| formula | case | theory | min. nonbonded d(H···Ru), H in adsorbate, Ru in surface [Å] |
|---|---|---|---|
| SiMe3(OEt) adsorbed on Ru(0001), with a full layer of H in fcc hollows | coverage 0.99 per nm², intact | r²SCAN+rVV10 | 2.94 |